Calculated properties

cubic Ni in Im-3m by PBEsol => calculated bandgap energy 0.00 eV; vs lab value: Ni (Fm-3m): band gap 0 eV (a metal, no gap)
monoclinic WSnS4 in Cm by HSEsol => calculated bandgap energy 0.00 eV
tetragonal HfSi5N8 in I-4, +3% biaxial strain in the (001) plane, other dimensions held by LDA => calculated bandgap energy 3.13 eV
monoclinic CdI3 in C2 by DD-r2SCANH => calculated bandgap energy 3.44 eV
monoclinic Li2CuSbS4 in Pc, -1% biaxial strain in the (001) plane by LAK => calculated bandgap energy 1.42 eV
rhombohedral Cs2Rb2HgSb2 in R-3m, +1% biaxial strain in the (0001) plane by TASK => calculated bandgap energy 2.51 eV
SrCaZr2O6 in Pmn21 by r²SCAN => calculated bandgap energy 4.45 eV
tetragonal MnF2 in P4/nbm by HSE06 => calculated bandgap energy 5.17 eV; vs lab value: MnF2 (rutile, P42/mnm): band gap 9.0 eV
tetragonal FePtGa2 in P4/mmm by PBEsol+DMFT => calculated bandgap energy 0.00 eV
monoclinic BiSb3S2Se2Te2 in Pm, -1.2% uniaxial strain along [100] by rev-vdW-DF2 (remark: doubtful: the gap is so narrow that the bands may be crossed or inverted) => calculated bandgap energy 0.11 eV
rhombohedral MnNi2Al4 in R-3m by HSE06 => calculated bandgap energy 0.00 eV
K2Li2HfS4 in C2/m, on the lattice of K2Li2HfSe4 by HSE06 => calculated bandgap energy 2.69 eV
orthorhombic Co3Ru3Al5Ge in Cmm2 by r²SCAN => calculated bandgap energy 0.00 eV
BaGdFe4O7 in I-4 by HSE06 => calculated bandgap energy 0.00 eV
trigonal LaYSn2Sb2O12 in P31m, +2.25% biaxial strain in the (0001) plane, other dimensions held by HSE06 => calculated bandgap energy 3.27 eV
monoclinic C6H2Cl2O4 in P21/c by HSE06+D3(BJ) => calculated bandgap energy 2.08 eV
cubic La2RuScSe6 in Fm-3m, at 1 GPa by MS2 => calculated bandgap energy 0.00 eV
KCN5O2 in Cc, -0.5% biaxial strain in the (001) plane by HSE06 => calculated bandgap energy 4.34 eV
HgZn2SeTe2 in P3m1 by LC-ωPBE => calculated bandgap energy 5.12 eV
rhombohedral CdGe3Se2Te2 in R3m by LDA => calculated bandgap energy 0.31 eV
trigonal Hg3Zn3Se4Te2 in P3m1 by SOGGA => calculated bandgap energy 0.00 eV
tetragonal YCu2Sn2 in P4/nmm, +2% biaxial strain in the (001) plane, other dimensions held by HSE12s => calculated bandgap energy 0.00 eV
PtV2SnS8 in P2/m by HSE06+D3(BJ) => calculated bandgap energy 0.00 eV
monoclinic ZrNb4 in C2/m by r2SCAN+rVV10 => calculated bandgap energy 0.00 eV